Calculated properties

When wurtzite AlN with Mg on 18.8% of the cation sites and compensating vacancies on 6.25% of the N sites (stress-free, one quasi-random Al39Mg9N45 cell, uniform polarization reversal through the layered hexagonal structure) is calculated with DFT-r2SCAN (remark: the same calculation in r2SCAN+rVV10 missed its lab check; real films switch at far lower fields), the intrinsic coercive field from the path's steepest slope (forward) is 18.6 MV/cm and the intrinsic coercive field from the path's steepest slope (backward) is 19.4 MV/cm.